Calculated properties

When Ag1 Ca2 O3 in Immm, no. 71 is calculated with r²SCAN, the net moment is 0.00 μB/atom.

We ran r²SCAN+rVV10 on Ba1 Bi1 Pt1 in P-6m2, no. 187 and found that its net moment is 0.00 μB/atom.

We ran r²SCAN on Dy1 Ga4 Ni1 in Cmcm, no. 63 (remark: 4f moments left out) and found that its net moment is 0.00 μB/atom.

When Al1 As3 K1 Li2 Na3 in P-1, no. 2 is calculated with r²SCAN, the net moment is 0.00 μB/atom.

When As5 Cu1 Fe4 Nb2 Ti3 in I-4m2, no. 119 is calculated with r²SCAN, the net moment is 0.00 μB/atom.

When ThCr2Si2-type LaCo2Si2 in I4/mmm, no. 139 is calculated with r²SCAN, the net moment is 0.00 μB/atom.

We ran r²SCAN on AlH3 in R-3c and found that its net moment is 0.00 μB/atom.

We ran rev-vdW-DF2 on Nb3B2C2 in R-3m and found that its net moment is 0.00 μB/atom.